Task: estimate the rev-vdW-DF2 result for the Al(C₂H₅)₂(acetylacetonato) adsorbate on Al/Co-terminated CoAl(110) (acac: acetylacetonate) (remark: this method missed its lab check on binding energies; the program warned about an electronic state).
Answer: harmonic free energy of adsorption at 10 Pa and 200 °C -0.30 eV, harmonic free energy of adsorption at 10 Pa and 300 °C 0.05 eV and harmonic free energy of adsorption at 10 Pa and 400 °C 0.39 eV

Task: estimate the r2SCAN ΔSCF on r2SCAN+rVV10 geometries result for a Si atom (bonded to 3 Cl and Si; one of 2 alike) of intact adsorbed Si2Cl6 on adsorbate-free Mo(110) (adsorption density 0.89 nm⁻²) (remark: its lab check passed, but had no case like this; at best metastable, as a reacted form is lower).
Answer: Si 2p3/2 core-level binding energy (CLBE, Fermi-level reference, aligned to one measured peak) 102.59 eV

Task: estimate the r2SCAN+rVV10 result for P42/nmc-phase Hf₀.₂₅Zr₀.₇₅O₂ whose cation sites are 12.5% Gd and whose O sites are 3.12% vacant, the vacancies compensating the dopant (stress-free, Zr₂₁Hf₇Gd₄O₆₂ SQS supercell, one configuration) (remark: not checked against measurements; the tetragonal cell is distorted, and is tetragonal only on average).
Answer: short lattice constant of the pseudocubic cell 5.134 Å, middle pseudocubic lattice parameter 5.136 Å and longest cell edge in the pseudocubic setting 5.160 Å

Q: What does rev-vdW-DF2 give for the reaction SiClF* → SiF* + Cl* on Si-terminated NiSi2(111)?
A: The silicon-chlorine distance in the activated complex (bond being broken) is 2.43 Å, the imaginary frequency of the transition state (magnitude, rigid slab) is 81 cm⁻¹, the net Bader charge of the adsorbate at the transition state is -0.38 e and the ΔZPE‡ (forward) is -0.02 eV.

Task: estimate the harmonic transition-state theory on RPBE//rev-vdW-DF2 result for dissociation of adsorbed WO(OH)Cl₂ into WO₂Cl₂* and H* on Si-terminated t-WSi₂(112) (tetragonal) (remark: the surface itself rearranges).
Answer: log10(kf/s⁻¹) at 200 °C 7.4, log10(kf/s⁻¹) at 300 °C 8.5 and log10(kf/s⁻¹) at 400 °C 9.2

Q: What does transition-state theory on RPBE with r2SCAN+rVV10's prefactor give for a single Ru adatom on the Ta_0.75Ir_0.25 top layer of Ta(110) (remark: not checked against measurements; the added element's arrangement is assumed)?
A: The hopping rate per path in the easiest direction at 25 °C is 0.32 s⁻¹, the hopping rate per path in the easiest direction at 100 °C is 130 s⁻¹, the hopping rate per path in the easiest direction at 250 °C is 120000 s⁻¹ and the hopping rate per path in the easiest direction at 400 °C is 5.2e+06 s⁻¹.

Q: What does r2SCAN give for a (10-16) twin boundary in TaN with the WC structure (remark: not checked against measurements)?
A: The grain-boundary energy, γGB is 2.670 J m-2 and the excess volume per unit area is 0.26 Å.

Q: What does r2SCAN give for an H atom (neighbours In at 1.80 Å (which has 4 O); nearest O at 2.86 and 2.87 Å) at an O vacancy holding one H (charge +1; as H on metal; the missing O was bonded to 1 In and 2 Ga; nearest metals In at 2.0 Å, Ga at 2.7 Å, Ga at 2.9 Å, Zn at 3.2 Å and Zn at 3.3 Å) in amorphous InGaZnO4 of low density (4.75 g/cm³) (remark: such values missed their lab check, which had only other elements; a learned potential made the glass; includes a lasting rearrangement of the glass)?
A: The ²H quadrupolar coupling constant (C_Q) is 0.049 MHz and the quadrupolar asymmetry parameter ηQ is 0.03.

Task: estimate the r2SCAN+rVV10 result for an N atom (bonded to 2 C and Si, and to Ti of the surface) of intact adsorbed SiMe2(NMe2)2 on bare (001) surface of C54-TiSi₂ (adsorption density 0.64 nm⁻²) (remark: the thin slab distorts; the surface is metastable, as it has a lower form).
Answer: N-C bond distance 1.49 Å, N-Si bond distance 1.82 Å, distance from adsorbate N to the bonded surface Ti atom 2.47 Å and height above the topmost non-hydrogen atom of the adsorbate-free surface 2.6 Å

Q: What does ωB97M-V/SMD//B3LYP-D4 give for the aqueous cleavage of the Si-F bond of Si(OSiH3)(OH)2-F (a cluster model of fluorinated SiO2) by OH⁻ (microsolvated by 3 extra waters, 1 mol/L etchant, associative route) (remark: this method missed its lab check)?
A: The in vacuo electronic energy contribution to the free energy of activation at 25 °C is 68.1 kJ/mol, the continuum solvation contribution to the Gibbs energy of activation at 25 °C is -17.0 kJ/mol, the ZPE contribution to ΔG‡ at 25 °C is -5.8 kJ/mol, the thermal enthalpy contribution to the Gibbs free energy of activation at 25 °C is -4.2 kJ/mol and the −TΔ‡S (25 °C) is 9.0 kJ/mol.

Task: estimate the optB88-vdW//rev-vdW-DF2 result for the reaction CHCHCH(O)CHCCC* → CCHCH(O)CHCCC* + H* on Ru(10-11) (remark: the same calculation in rev-vdW-DF2 missed its lab check).
Answer: reaction barrier measured from the adsorbed reactant 0.22 eV

Q: What does PBE0-D3(BJ) on r2SCAN+rVV10 geometries give for the reaction Si-CH3 + H2O → Si-OH + CH4 of one molecule with one Si-CH3 bond in organosilicate glass (SiCOH) with CH3/Si = 2/3 (Si₂₇C₁₈O₄₅H₅₄ model) (attack on Si bonded to 3 O and 1 C, cleaving one typical 1.83 Å bond to C that carries 3 H and 1 Si, at 108°, 111° and 113° to that bond) (remark: barely checked against measurements; the glass is a bond-switching model; probably about 0.2 eV too low, to judge by coupled cluster on molecules)?
A: The reaction barrier measured from the free molecule and the empty glass is 1.95 eV and the barrier height from the molecule's lowest-energy configuration adjacent to the bond is 2.34 eV.